formula  system  theory  remark  isotropic ³⁵Cl hyperfine coupling a [MHz]  axial ³⁵Cl hyperfine coupling b (A∥ = a + 2b) [MHz]
baddeleyite (zirconia)  nitrogen–chlorine complex (N(O)–Cl(O)), charge +1, spin 1/2, on the O site with 3 Zr at a mean 2.09 Å and the O site with 3 Zr at a mean 2.09 Å, about C1 symmetry, nucleus: Cl with 3 Zr at 2.42 to 2.63 Å and 3 O at 2.65 to 2.71 Å, part of the defect, 2.8 Å from the atom with the most spin  DD-PBE0 on HSE06 geometries  this charge is never the stable one; the isotropic part lacks core polarization  -0.19  0.63
4H-silicon carbide  chlorine–boron complex (Cl(C)–B(C)), 4H polytype, charge +1, spin 1/2, on the hexagonal site of C and the quasi-cubic site of C, about Cs symmetry, nucleus: Cl with 4 Si at 2.24 to 2.49 Å, part of the defect, 2.49 Å from the atom with the most spin  DD-PBE0 on HSE06 geometries  the isotropic part lacks core polarization  52.4  1.34